formula; space group; system; theory; remark; result
Li4GdHg4; I4/mmm; -; r2SCAN meta-GGA; -; magnetization M 0.85 μB/atom
TlOsCl6; F-43m; -; r2SCAN meta-GGA; -; magnetization M 0.00 μB/atom
Zr5Sn3Ge; P6_3/mcm; species: H2, start: crystal; GGA-PBE; -; "−ΔE_rxn for H2 uptake 0.59 eV per molecule; first-step gravimetric H2 capacity 0.51 %"
MnPd3O4; Pm-3n; -; r2SCAN+U; -; "ρ 7.80 g/cc; energy relative to competing phases 101 meV/atom; DOS at the Fermi level 0.13 per eV per atom"
Co2MnS4; Fd-3m; -; r2SCAN meta-GGA; -; "largest site-resolved magnetic moment 3.90 μ_B; volume magnetization μ0M 0.00 T; energy advantage of parallel spin alignment over the best alternative arrangement -66 meV per magnetic atom"
CuInSnS4 thiospinel; Imma; -; r2SCAN meta-GGA; -; "elastic shear modulus 35 GPa; Young's modulus (Y) 92 GPa"
cobalt(II) telluride; P6_3/mmc; -; r2SCAN meta-GGA; -; "largest site-resolved magnetic moment 1.53 μ_B; volume magnetization μ0M 0.00 T; absolute DOS spin polarization at EF 0.0 %; energy advantage of parallel spin alignment over the best alternative arrangement -10 meV per magnetic atom"
KLaTe4; P4/nbm; -; r2SCAN+rVV10; -; "ρ 5.36 g/cc; atomization energy per atom 3.72 eV per atom"
MnFeIn4O8; F-43m; -; r2SCAN+U; -; mean atomic volume 13.1 Å³ per atom
Li2NbSe2Br; P6_3/mmc; -; HSE06+D3; -; magnetization M 0.00 μB/atom
P2NBr7; C2/m; -; r2SCAN+rVV10; -; "ρ 3.32 g/cc; energy relative to competing phases 33 meV/atom; atomization energy per atom 2.57 eV per atom"
SrCoO2; P3_121; -; r2SCAN+U; -; formation energy from the elements -2.12 eV per atom
RbNaCdTe2; Cccm; -; HSEsol; -; formation energy from the elements -0.91 eV per atom
Sc3UZrS5; R3m; -; r2SCAN+rVV10; the magnetic order is undecided; "largest site-resolved magnetic moment 2.16 μ_B; volume magnetization μ0M 0.16 T; absolute DOS spin polarization at EF 29 %; energy advantage of parallel spin alignment over the best alternative arrangement 3 meV per magnetic atom"
CuInF6; P312; -; r2SCAN meta-GGA; -; mean atomic volume 12.1 Å³ per atom
Rb2MgHgF6; R-3m; -; HSE06 hybrid DFT; -; calculated band gap Eg 5.09 eV